DFT results

orthorhombic Si7C (Pmm2, orthorhombic) by GFN1-xTB (tight binding) => lowest optical phonon at the zone centre (negative if imaginary) 120.7 cm⁻¹